B2 PdMn, +3.6% shear deformation between [110] and [001] by r²SCAN (remark: not the ground state) => wavenumber of the lowest-lying optical phonon at the Brillouin zone centre (negative if imaginary) 189.6 1/cm
Sc2S2BrI (#25) by HSE06+D3(BJ) => wavenumber of the lowest-lying optical phonon at the Brillouin zone centre (negative if imaginary) 62.91 1/cm
BiYO2I2 (#99), biaxially strained by +3% in the (001) plane by rVV10 => wavenumber of the lowest-lying optical phonon at the Brillouin zone centre (negative if imaginary) 30.81 1/cm
SnNi2 (#227) by BEEF-vdW => wavenumber of the lowest-lying optical phonon at the Brillouin zone centre (negative if imaginary) -63.09 1/cm
CoTa3 (#123) by PBEsol => wavenumber of the lowest-lying optical phonon at the Brillouin zone centre (negative if imaginary) 102.5 1/cm
SnHgK2Se4 (#121), biaxially strained by +3% in the (001) plane by PBEsol => wavenumber of the lowest-lying optical phonon at the Brillouin zone centre (negative if imaginary) 35.88 1/cm
Mg2TeO5 (#63) by PBEsol (remark: doubtful: two programs disagree under PBEsol) => wavenumber of the lowest-lying optical phonon at the Brillouin zone centre (negative if imaginary) 91.85 1/cm
SnFe5 (#65), at the lattice parameters of Fe5Ge by r²SCAN => wavenumber of the lowest-lying optical phonon at the Brillouin zone centre (negative if imaginary) 123.6 1/cm
Sr2CdSe3 (Immm) by r2SCAN+D3(BJ) => wavenumber of the lowest-lying optical phonon at the Brillouin zone centre (negative if imaginary) -51.43 1/cm, mean clamped-ion dielectric constant 5.995, long-wavelength index of refraction (isotropic average) 2.449
BaAg2Si2 (I4/mmm), +1% biaxial strain in the (110) plane by PBEsol => wavenumber of the lowest-lying optical phonon at the Brillouin zone centre (negative if imaginary) 70.01 1/cm
Au4RbKCs2Se4 (#44), uniaxial strain ε = -1% along [100] by r²SCAN => wavenumber of the lowest-lying optical phonon at the Brillouin zone centre (negative if imaginary) 10.51 1/cm, mean clamped-ion dielectric constant 4.373, long-wavelength index of refraction (isotropic average) 2.091
PbLi2GeS3Se (#8), biaxially strained by -1% in the (010) plane by PBEsol => wavenumber of the lowest-lying optical phonon at the Brillouin zone centre (negative if imaginary) 28.34 1/cm, mean clamped-ion dielectric constant 8.448, long-wavelength index of refraction (isotropic average) 2.907
W2TiCuAl8 (P312) by EAM (force field) (remark: doubtful: it relaxed to a cell whose proportions differ from the given one's by over 8%) => wavenumber of the lowest-lying optical phonon at the Brillouin zone centre (negative if imaginary) 44.23 1/cm
Al3N2P (#156) by r²SCAN => wavenumber of the lowest-lying optical phonon at the Brillouin zone centre (negative if imaginary) 75.37 1/cm
Mg2CuAlSe4 (I-42m), +3% biaxial strain in the (100) plane by PBEsol => wavenumber of the lowest-lying optical phonon at the Brillouin zone centre (negative if imaginary) 64.85 1/cm
Ga4InP3As2 (#160), uniaxial strain ε = +1% along [11-20] by r²SCAN => wavenumber of the lowest-lying optical phonon at the Brillouin zone centre (negative if imaginary) 44.98 1/cm
CdZn3Te4 (P-4m2) by r²SCAN => wavenumber of the lowest-lying optical phonon at the Brillouin zone centre (negative if imaginary) 38.02 1/cm, mean clamped-ion dielectric constant 7.797, long-wavelength index of refraction (isotropic average) 2.792
Ga3AlN3Sb (Cm), -2.4% biaxial strain in the (001) plane by PET-OMat-S (machine-learned potential) => wavenumber of the lowest-lying optical phonon at the Brillouin zone centre (negative if imaginary) 101.2 1/cm
Au3AsTe4 (I-42m), +2.25% biaxial strain in the (001) plane by PET-OMAD-S (machine-learned potential) => wavenumber of the lowest-lying optical phonon at the Brillouin zone centre (negative if imaginary) 15.19 1/cm
HgZn3SSe3 (Cm) by Stillinger-Weber (force field) => wavenumber of the lowest-lying optical phonon at the Brillouin zone centre (negative if imaginary) 61.47 1/cm
Zn2La2PSbO2 (#99), uniaxial strain ε = +3% along [100] by r²SCAN => wavenumber of the lowest-lying optical phonon at the Brillouin zone centre (negative if imaginary) 51.59 1/cm
La2CuZnAl6 (P4mm) by PBEsol => wavenumber of the lowest-lying optical phonon at the Brillouin zone centre (negative if imaginary) 84.72 1/cm, ab-plane electron-phonon resistivity at 300 K 13.84 micro-ohm cm, ρ_ph(300 K) along c 36.24 micro-ohm cm, total EPC strength λ 0.174, conduction-electron mean free path at 300 K 18.99 nm
Mg4Cd2SOTe4 (#5) by r²SCAN => wavenumber of the lowest-lying optical phonon at the Brillouin zone centre (negative if imaginary) 37.91 1/cm
zinc metavanadate (#38) by r2SCAN+D3(BJ) => wavenumber of the lowest-lying optical phonon at the Brillouin zone centre (negative if imaginary) 37.12 1/cm, mean clamped-ion dielectric constant 3.821, long-wavelength index of refraction (isotropic average) 1.955
Ru6WNbSi4 (#139) by PET-OMAD-S (machine-learned potential) => wavenumber of the lowest-lying optical phonon at the Brillouin zone centre (negative if imaginary) 74.22 1/cm
pyrochlore Lu2Ti2O7 (Fd-3m), at 3 GPa by PBEsol => wavenumber of the lowest-lying optical phonon at the Brillouin zone centre (negative if imaginary) 10.14 1/cm, mean clamped-ion dielectric constant 6.091, long-wavelength index of refraction (isotropic average) 2.468, signed birefringence (n_ε − n_ω) 0.000
PtCo3N (#221), biaxially strained by -2% in the (001) plane by PBEsol => wavenumber of the lowest-lying optical phonon at the Brillouin zone centre (negative if imaginary) 73.76 1/cm
AuCs4Br3 (#65) by PBEsol => wavenumber of the lowest-lying optical phonon at the Brillouin zone centre (negative if imaginary) 20.41 1/cm, mean clamped-ion dielectric constant 2.919, long-wavelength index of refraction (isotropic average) 1.708
GaAl3In2As4P2 (#8) by PET-OMat-S+D3(BJ) (machine-learned potential) => wavenumber of the lowest-lying optical phonon at the Brillouin zone centre (negative if imaginary) 25.24 1/cm
GaInNAs (#31) by r²SCAN => wavenumber of the lowest-lying optical phonon at the Brillouin zone centre (negative if imaginary) 62.01 1/cm
Al2GaP3 (#20) by r²SCAN => wavenumber of the lowest-lying optical phonon at the Brillouin zone centre (negative if imaginary) 106.8 1/cm, Tr(κ_L)/3 at 300 K 38.56 W m-1 K-1, isotropic average of the lattice thermal conductivity tensor at 300 K in the absence of isotopic disorder 39.47 W m-1 K-1
SnCuHf (#187) by HSE06 => wavenumber of the lowest-lying optical phonon at the Brillouin zone centre (negative if imaginary) 74.32 1/cm